crystal, space group, case, functional, calculated band gap [eV]
Bi₃Hg₄K, "P4/mmm, tetragonal", (001) in-plane biaxial strain of -4.5%, OFR2, 0.0